formula, case, method, remark, result
the gas-phase reaction Ag(hfac)(OH2) → Ag(hfac) + H2O, hfac: hexafluoroacetylacetonato, PBE0-D3(BJ), not checked against measurements, bond dissociation enthalpy at 298 K 58.5 kJ/mol; reaction entropy at 298 K and 1 bar 123 J/(mol K)
the gas-phase reaction Co(CO)2(NO)(PH3) → Co(CO)2(NO) + PH3, -, r²SCAN-D4//PBE0-D3(BJ), this method missed its lab check; the functionals disagree widely; the program warned about an electronic state, bond dissociation enthalpy at 298 K 155.4 kJ/mol
gas-phase reaction BeCl2 → BeCl + Cl, -, ωB97M-V//PBE0-D3(BJ), not checked against measurements, bond dissociation enthalpy at 298 K 551.4 kJ/mol; Gibbs energy of reaction at 298 K and 1 bar 512 kJ/mol; Gibbs energy of reaction at 500 K and 1 bar 485 kJ/mol; Gibbs energy of reaction at 700 K and 1 bar 459 kJ/mol
the gas-phase reaction Rh(EtCp)(cod) → Rh(EtCp) + cod, "cod: 1,5-cyclooctadiene", CCSD(T)//PBE0-D3(BJ), not checked against measurements, bond dissociation enthalpy at 298 K 394.4 kJ/mol
the gas-phase reaction Zr(NMe2)4(NHMe2) → Zr(NMe2)4 + HNMe2, -, ωB97M-V//PBE0-D3(BJ), not checked against measurements, bond dissociation enthalpy at 298 K 62.8 kJ/mol; Gibbs energy of reaction at 298 K and 1 bar 7 kJ/mol; Gibbs energy of reaction at 500 K and 1 bar -31 kJ/mol; Gibbs energy of reaction at 700 K and 1 bar -67 kJ/mol
gas-phase reaction Sb(OiPr)3 → Sb(OiPr)2 + OiPr, -, r²SCAN-D4//PBE0-D3(BJ), not checked against measurements, bond dissociation enthalpy at 298 K 306.7 kJ/mol
gas-phase reaction ZrCl3I → ZrCl3 + I, -, CCSD(T)//PBE0-D3(BJ), not checked against measurements, bond dissociation enthalpy at 298 K 327.9 kJ/mol
gas-phase reaction Fe(C6H6)(chd) → Fe(chd) + C6H6, "chd: 1,3-cyclohexadiene", ωB97M-V//PBE0-D3(BJ), "not checked against measurements; unsure, as CCSD(T) disagrees", bond dissociation enthalpy at 298 K 208.3 kJ/mol; Gibbs energy of reaction at 298 K and 1 bar 147 kJ/mol; Gibbs energy of reaction at 500 K and 1 bar 105 kJ/mol; Gibbs energy of reaction at 700 K and 1 bar 64 kJ/mol